- α-cristobalite SiO2(101) with 4.9 single silanols per nm², C atom (in C8H14HfNO; bonded to H, 2 C and Hf; one of 5 alike) of the adsorbed product of the step O-Hf(C5H5)(NMe2)2* + MeOH → O-Hf(C5H5)(NMe2)(OMe)* + HNMe2 (earlier: HfCp(NMe2)3 binds at O-H and loses NMe2 as HNMe2), coverage 0.61 per nm²: r2SCAN on r2SCAN+rVV10 geometries (remark: the product may have lower forms) atoms-in-molecules (AIM) charge on C in the ground state -0.27 e, q_Bader(C) with the core hole (hole charge included) -1.28 e, Bader electrons gained by the adsorbate upon core-hole creation (overestimates the charge transfer) 0.08, range (max − min) of C 1s shifts over like atoms in the initial-state approximation 0.13 eV
- Ru(0001), with a quarter layer of O in hcp hollows (2×2), C atom (in C6H5S; bonded to H and 2 C, and to Ru of the surface; C-C 1.41 to 1.44 Å, C-surface Ru 2.36 Å) of reacted PhSH (split into C6H5S (on O and Ru) and H (on Ru)), coverage 0.99 per nm²: r2SCAN on r2SCAN+rVV10 geometries (remark: other products may be lower) atoms-in-molecules (AIM) charge on C in the ground state -0.21 e, q_Bader(C) with the core hole (hole charge included) -1.23 e, Bader electrons gained by the adsorbate upon core-hole creation (overestimates the charge transfer) 0.86
- hydroxylated (-111) surface of monoclinic HfO2 with 2.3 terminal and 2.3 bridging OH groups per nm², C atom (in C6H17HfN2O; bonded to 3 H and N; one of 2 alike) of the adsorbed product of the step O-Hf(NEtMe)3* + H2O → O-Hf(NEtMe)2(OH)* + HNEtMe (earlier: Hf(NEtMe)4 binds at O-H and loses NEtMe as HNEtMe), θ = 0.76 nm⁻²: r2SCAN on r2SCAN+rVV10 geometries (remark: the product may have lower forms) atoms-in-molecules (AIM) charge on C in the ground state 0.39 e, q_Bader(C) with the core hole (hole charge included) -0.73 e, Bader electrons gained by the adsorbate upon core-hole creation (overestimates the charge transfer) 0.17, range (max − min) of C 1s shifts over like atoms in the initial-state approximation 0.07 eV
- clean Si(100)-p(2×2) with buckled dimers, C atom (bonded to O and Mo; C-O 1.14 Å, C-Mo 2.07 Å; one of 3 alike) of intact adsorbed Mo(CO)6, θ = 0.85 nm⁻²: r2SCAN on r2SCAN+rVV10 geometries (remark: at best metastable, as a reacted form is lower; less sure, as electrons probably drifted into a level that the hole pulls down) q_Bader(C) with the core hole (hole charge included) 0.40 e, Bader electrons gained by the adsorbate upon core-hole creation (overestimates the charge transfer) 0.25
- amorphous Al2O3 with 7.2 OH per nm², C atom (bonded to 3 H and Al; one of 2 alike) of intact adsorbed AlMe2(OiPr), coverage 0.90 per nm²: r2SCAN on r2SCAN+rVV10 geometries (remark: one small patch, and a learned potential made the glass; the surface is metastable, as it has a lower form; a bond of the surface opens) atoms-in-molecules (AIM) charge on C in the ground state -0.71 e, q_Bader(C) with the core hole (hole charge included) -1.33 e, Bader electrons gained by the adsorbate upon core-hole creation (overestimates the charge transfer) 0.08, range (max − min) of C 1s shifts over like atoms in the initial-state approximation 0.25 eV